| Formula | Symmetry | Case | Functional | Remark | Result |
|---|---|---|---|---|---|
| Ga-site W with added H close to the a-Al2O3/a-InGaZnO4 interface | - | a-InGaZnO4 side of interface 2, d = 2.6 Å | HSE06 hybrid DFT | one site in one model; includes a wider rearrangement of the stack; an unsure charge correction; its depth differs with its charge; not checked against measurements | passivation reaction energy referenced to H2 molecules, with the Fermi level at mid-gap of amorphous InGaZnO4 (negative = exothermic) -2.22 eV |
| β-Si3N4(0001) with 6.0 NH2 and 6.0 NH per nm² | - | reaction N-H* + SiCl4 → N-SiCl3* + HCl (first ligand exchange), 1.50 nm² cell | HSE06-D3(BJ)//r2SCAN+rVV10 | r2SCAN+rVV10 missed its lab check on barriers; a lower path may exist | transition-state energy relative to the separated reactants -0.25 eV; reverse barrier (from the adsorbed state) 0.39 eV |
| Al2O3/In-terminated InP(001) | - | O atom (bonded to 2 Al at 1.80 to 1.81 Å and 1 In at 2.25 Å; 2.3 Å from the defect's centre; 1.1 Å into the amorphous Al2O3 from the interface) at an In dangling bond (backed by two P and one O) (charge +1; 0.6 Å into the InP from the interface) in a stack | HSE06 ΔSCF | atoms' shifts narrowly missed their lab check; one small model of the interface; the defect has rebonded away from its first site | ΔBE (O 1s, same atom, with defect minus without) 0.64 eV |
| a-InGaZnO (In:Ga:Zn = 3:2:1) | - | O atom (bonded to 2 In, 1 Ga and 1 Zn; 3.13 Å from the defect) at an O vacancy holding one H (charge +1; as H on metal; the missing O was bonded to 1 In, 2 Ga and 1 Zn; nearest metals Ga at 1.8 Å, In at 2.0 Å, Ga at 2.6 Å, Zn at 3.1 Å and Ga at 3.2 Å) | LAK on r2SCAN geometries | such values missed their lab check; a learned potential made the glass | nuclear quadrupole coupling constant C_Q of ¹⁷O 3.79 MHz |
| C1 N4 Si2 | Aea2 | Ag(C) | HSE06 hybrid DFT | - | ZPL position for electron capture by a center of charge -1 2.98 eV; relaxation energy for electron capture in charge state -1 1.07 eV; ⟨ħω⟩ (e⁻ capture, initial q = -1) 82 meV; classical barrier for nonradiative electron capture in the -1 charge state 0.85 eV; E_em (radiative e⁻ capture, initial charge -1) 1.91 eV; emission linewidth at 300 K for electron capture by the -1 charge state 0.73 eV |
| Si/Ti-terminated Ti5Si3(0001) with adsorbed Ti(CH3CH(CH3)O)4 | - | - | RPBE//rev-vdW-DF2 | the same calculation in rev-vdW-DF2 missed its lab check | adsorption energy (negative values indicate binding) -0.95 eV; energy of formation from Ti(s), CH4(g), H2O(g) and H2(g) 5.81 eV |
| clean (10-10)-oriented GaN surface | - | Si atom (bonded to 4 F, and to N of the surface) of intact adsorbed SiF4, coverage = 1.01/nm2 | r2SCAN ΔSCF on r2SCAN+rVV10 geometries | not checked against measurements; partly dissociated, with a bond stretched by over 18% | Si 2p3/2 binding energy shift relative to Si bonded to 4 F in gas-phase SiF4 -3.25 eV; Si 2p3/2 CLS in the initial-state approximation, relative to Si bonded to 4 F in an isolated SiF4 molecule -0.83 eV; final-state effect on the Si 2p3/2 core-electron binding energy shift from Si bonded to 4 F in gaseous SiF4 -2.42 eV |
| amorphous SiO2 capped with amorphous Al2O3 | - | O vacancy with added 2 H (charge +2; 3.0 Å into the amorphous Al2O3 from the interface; nearest its centre are H at 1.4 Å, O at 1.9 Å and Al at 2.0 Å) in a stack | PBEsol on HSE06 geometries | atoms' shifts narrowly missed their lab check; one small model of the interface | initial-state contribution to the defect-induced O 1s binding-energy shift ΔE_B of an individual atom 3.8 Å from the defect center (algebraically lower of 2 distinct shifts at that distance) 0.90 eV; initial-state O 1s core-level shift (CLS) in binding energy due to the defect for a single atom at 3.8 Å from its centre (higher in value of 2 inequivalent sites there) 1.16 eV; defect-induced O 1s BE shift in the initial-state approximation (one atom, 3.9 Å from the defect center) 1.26 eV; defect-induced O 1s BE shift in the initial-state approximation (one atom, 4.4 Å from the defect center) 1.30 eV; defect-induced O 1s BE shift in the initial-state approximation (one atom, 4.7 Å from the defect center) 0.99 eV; defect-induced Al 2p BE shift in the initial-state approximation (one atom, 5.1 Å from the defect center) 0.92 eV |